Calculated properties

We ran GFN1-xTB (tight binding) on trigonal SnSi₅C₆ in P3m1, no. 156 and found that its calculated band gap Eg is 2.0 eV.

We ran GW (G₀W₀@PBEsol) on rock-salt RbCl in Fm-3m and found that its calculated band gap Eg is 7.8 eV. Experiment gives it a band gap of 8.5 eV (NaCl structure).